{"compound": "Ir2AgZn6Al", "space_group": "R-3m", "method": "r2SCAN+rVV10", "mean atomic volume [Å³/atom]": 13.9}
{"compound": "Be7Si2O11", "space_group": "C222", "method": "r2SCAN", "mean atomic volume [Å³/atom]": 8.0}